Computed values

| Formula | Case | Theory | Remark | Result |
|---|---|---|---|---|
| V_N near the Si3N4/GaN interface on the polar faces of GaN | at a depth of 1.4 Å in GaN, measured from interface 1 between its Ga face (0001) and Si3N4 | hybrid DFT (HSE06) | one site in one model; a metastable level; this method missed its lab check | +3/+2 trap level above the GaN valence band edge 0.53 eV; +2/+1 trap level above the GaN valence band edge 0.36 eV; +1/0 trap level above the GaN valence band edge 3.02 eV |
| V_N–2H complex near the interface of SiO2 on the polar GaN faces | at a depth of 1.3 Å in GaN, measured from interface 1 between its Ga face (0001) and SiO2 | HISS | one site in one model; the defect moves or rebonds away from this site; includes a wider rearrangement of the stack; its depth differs with its charge; the same calculation in HSE06 missed its lab check | +1/-1 trap level above the GaN valence band edge 3.66 eV |